Calculated properties

* triclinic C$_{18}$H$_{14}$N$_2$O$_3$S in P$\bar{1}$, #2: r²SCAN+rVV10 shifted to the HSE06 gap long-wavelength index of refraction 1.93, electronic part of the relative permittivity (ε$_{el}$) 3.72, real part of the complex refractive index at 589 nm 2.05, zero-frequency electronic birefringence Δn(0) 0.397, Δn at 589 nm 0.550, Abbe no. 7.9
* monoclinic sodium thallium platinum oxide Na$_2$Tl$_2$PtO$_6$ in C2/m, #12: r²SCAN shifted to the HSE06 gap long-wavelength index of refraction 2.26, electronic part of the relative permittivity (ε$_{el}$) 5.09, real part of the complex refractive index at 589 nm 2.40, zero-frequency electronic birefringence Δn(0) 0.372, Δn at 589 nm 0.474, optical absorption edge at 1 μm⁻¹ (direct transitions only) 2.88 eV